r2SCAN run on (100)-oriented orthorhombic Ba3Ge4 surface (Immm), 6.4 Å thin film finished: theoretical energy band gap = 0.00 eV
HSE06 run on rhombohedral B2BaGeO6 (R-3), P_O, 1-in-24 replacement finished: theoretical max. energy gap near E_F = 2.629 eV, theoretical HOMO-LUMO gap = 2.629 eV, total spin magnetic moment of the cell = 1 Bohr magnetons, maximum local spin moment = 0.305 Bohr magnetons
r2SCAN run on trigonal BaBiGa (P3m1) finished: electron effective mass m* = 0.28 m₀
mBEEF run on trigonal Ca2N2Sr (P-3m1) finished: electron effective mass m* = 0.29 m₀